1. Nb₂Ta₃Ru₃ [R3̄m]: PW91 volume 16.9 Å³/atom
2. Hg₃S₂Se [P3m1]: DFT (PBE) volume 28.1 Å³/atom
3. TiAl [P6̄m2], under 12 GPa: DFT (PBEsol) volume 14.8 Å³/atom
4. Cu₄MgSn [P6̄m2], under 10 GPa: MACE-MPA-0 (machine-learned potential) volume 13.6 Å³/atom